Ti2ZnN MAX phase by r²SCAN => heat of formation -1.14 eV/atom
quadruple perovskite TmCu3Mn4O12 [Im-3] by r²SCAN => heat of formation -1.93 eV/atom
MnAlGeO5 [Pnnm] by r2SCAN+U => heat of formation -2.42 eV/atom
Cu5ZnGa4 [P4/mmm] by r²SCAN => heat of formation -0.02 eV/atom
Y2FeCo2 [Immm] by r²SCAN => heat of formation -0.08 eV/atom
Er3Ni3Cu [Cmcm] by r²SCAN => heat of formation -0.42 eV/atom
MgNi5Be4 [P4/mmm] by r²SCAN => heat of formation -0.38 eV/atom
Au3Si [R-3m], nonmagnetic calculation by r²SCAN => heat of formation 0.10 eV/atom
Ti3O [R-3c], nonmagnetic calculation by r²SCAN => heat of formation -1.52 eV/atom
SrCu5P3 [Cmcm] by r²SCAN => heat of formation -0.42 eV/atom
Ba2PdGa [R3m] by rev-vdW-DF2 => heat of formation -0.53 eV/atom
TlGaO2 [Ima2] by r²SCAN => heat of formation -1.57 eV/atom
Li6Fe2O7 [P-1] by r2SCAN+U => heat of formation -1.90 eV/atom
Zn3BeS4 [R3m] by HSE06+D3 => heat of formation -0.98 eV/atom
Sc2ZrN3 [Immm] by r²SCAN => heat of formation -2.15 eV/atom
Ba4Nb14O23 [Cmmm] by r²SCAN => heat of formation -2.75 eV/atom